- gaseous Mo(SiH3)CpCl2: r2SCAN-D4//ωB97X-D3(BJ) (remark: the singlet is spin-contaminated, so the true gap may be twice this) singlet–triplet gap (ES − ET) 8.9 kJ/mol
- gaseous Mo(PH2)Cl3: ωB97M-V//ωB97X-D3(BJ) (remark: the singlet is spin-contaminated, so the true gap may be twice this) singlet–triplet gap (ES − ET) 35.8 kJ/mol
- gaseous Ni(N(CH3)2)(tmeda)Cl, tmeda: tetramethylethylenediamine: PBE0-D3(BJ)//ωB97X-D3(BJ) singlet–triplet gap (ES − ET) 23.9 kJ/mol
- gaseous Ni(N(CH3)2)(acac), acac: acetylacetonate: ωB97M-V//ωB97X-D3(BJ) (remark: the singlet is spin-contaminated, so the true gap may be twice this) singlet–triplet gap (ES − ET) 32.3 kJ/mol
- gaseous Ir(SiH2Cl)Cl4: PW6B95-D3(BJ)//ωB97X-D3(BJ) (remark: the singlet is spin-contaminated, so the true gap may be twice this; a species has a lower, rearranged form; strong spin-orbit coupling is left out) singlet–triplet gap (ES − ET) 18.3 kJ/mol
- gaseous Ni(PH2)Cl: PW6B95-D3(BJ)//ωB97X-D3(BJ) (remark: the singlet is spin-contaminated, so the true gap may be twice this) singlet–triplet gap (ES − ET) 25.4 kJ/mol
- gaseous Mo(SiCl3)I3: ωB97M-V//ωB97X-D3(BJ) (remark: the singlet is spin-contaminated, so the true gap may be twice this) singlet–triplet gap (ES − ET) 36.8 kJ/mol
- gaseous Ni(SiCl3)(tmeda)Cl, tmeda: tetramethylethylenediamine: ωB97M-V//ωB97X-D3(BJ) (remark: a ground state's spin is unsure) singlet–triplet gap (ES − ET) 13.4 kJ/mol
- gaseous Co(cyclo[C(CH2CH2)CHCHCHCH])(EtCp): r2SCAN-D4//ωB97X-D3(BJ) (remark: a species has a lower, rearranged form) singlet–triplet gap (ES − ET) -1.0 kJ/mol